Computed values

[r2SCAN] Hf₂TcRu (space group Fm3̄m, cubic): interband contribution to ε_2 at 3 eV = 21, interband contribution to ε_2 at 5 eV = 14
[r2SCAN] Ti₃V₂Si₃ (space group P6₃/mcm, hexagonal): interband contribution to ε_2 at 3 eV = 14, interband contribution to ε_2 at 5 eV = 8.4
[r2SCAN] Ca₂LaNi (space group Amm2, orthorhombic): interband contribution to ε_2 at 0.5 eV = 46, interband contribution to ε_2 at 0.75 eV = 47, interband contribution to ε_2 at 1 eV = 39, interband contribution to ε_2 at 1.25 eV = 23, interband contribution to ε_2 at 1.5 eV = 17, interband contribution to ε_2 at 2 eV = 12
[r2SCAN] CrRh₅Ir₂ (space group I4/mmm, tetragonal): interband contribution to ε_2 at 0.5 eV = 139, interband contribution to ε_2 at 0.75 eV = 93, interband contribution to ε_2 at 1 eV = 75, interband contribution to ε_2 at 1.25 eV = 57, interband contribution to ε_2 at 1.5 eV = 54, interband contribution to ε_2 at 2 eV = 39
[r2SCAN] HfNi2Sn2 (space group P4/nmm): interband contribution to ε_2 at 0.5 eV = 38, interband contribution to ε_2 at 0.75 eV = 34, interband contribution to ε_2 at 1 eV = 32, interband contribution to ε_2 at 1.25 eV = 25, interband contribution to ε_2 at 1.5 eV = 25, interband contribution to ε_2 at 2 eV = 23
[r2SCAN] V5Si3N (space group P63/mcm): interband contribution to ε_2 at 3 eV = 12, interband contribution to ε_2 at 5 eV = 9.1
[r2SCAN] La₂Ir₃ZnP₄ (space group P4̄m2, tetragonal): interband contribution to ε_2 at 3 eV = 11, interband contribution to ε_2 at 5 eV = 11
[r2SCAN] Zr5Si3Sb (space group P63/mcm): interband contribution to ε_2 at 3 eV = 15, interband contribution to ε_2 at 5 eV = 12
[r2SCAN] HfZrZn₃ (space group Cmcm, orthorhombic): interband contribution to ε_2 at 3 eV = 9.4, interband contribution to ε_2 at 5 eV = 12
[r2SCAN] PtAuZn4 (space group C2/m): interband contribution to ε_2 at 3 eV = 11, interband contribution to ε_2 at 5 eV = 7.2
[r2SCAN] LaMgCu4 (space group F-43m): interband contribution to ε_2 at 3 eV = 12, interband contribution to ε_2 at 5 eV = 6.8
[r2SCAN] Y₂Rh₃IrGa₄ (space group P4̄m2, tetragonal): interband contribution to ε_2 at 3 eV = 10, interband contribution to ε_2 at 5 eV = 6.4
[r2SCAN] Ta₄Ni₉Cu₃ (space group Pmm2, orthorhombic): interband contribution to ε_2 at 0.5 eV = 31, interband contribution to ε_2 at 0.75 eV = 29, interband contribution to ε_2 at 1 eV = 27, interband contribution to ε_2 at 1.25 eV = 28, interband contribution to ε_2 at 1.5 eV = 29, interband contribution to ε_2 at 2 eV = 25
[r2SCAN] Ni₆AlGe (space group P4/mmm, tetragonal): interband contribution to ε_2 at 3 eV = 8.4, interband contribution to ε_2 at 5 eV = 7.5
[r2SCAN] Y2CoPtSi4 (space group Amm2): interband contribution to ε_2 at 3 eV = 12, interband contribution to ε_2 at 5 eV = 9.4
[r2SCAN] Sr₂RhZn₅ (space group I4mm, tetragonal): interband contribution to ε_2 at 0.5 eV = 71, interband contribution to ε_2 at 0.75 eV = 43, interband contribution to ε_2 at 1 eV = 32, interband contribution to ε_2 at 1.25 eV = 22, interband contribution to ε_2 at 1.5 eV = 23, interband contribution to ε_2 at 2 eV = 12